First-principles data

formula & system & functional & shortest bond from adsorbate C to surface Mo [Å] & shortest bond from adsorbate O to surface Mo [Å] & C-H bond length within the adsorbate [Å] & C-O bond length within the adsorbate [Å] & O-H bond length within the adsorbate [Å] \\
\hline
CHOH(ads) on C6H6-precovered Mo(110) with a C6H6 areal density of 1.7 × 10^14 cm⁻² & slab area 1.75 × 10⁻¹⁴ cm² per cell & rev-vdW-DF2 & 2.13 & 2.32 & 1.14 & 1.48 & 0.98 \\